formula, case, method, remark, transition level above valence band of In0.5Ga0.5As (+2/+1) [eV]
regular As-As bond with added 2 H near the interface of Al2O3 on As-terminated In0.5Ga0.5As(001), "1.2 Å deep in In0.5Ga0.5As, interface 1, top As-terminated In0.5Ga0.5As(001)/Al2O3 interface", TASK, one site in one model; a metastable level in HSE06; includes a wider rearrangement of the stack; the same calculation in HSE06 missed its lab check, 0.61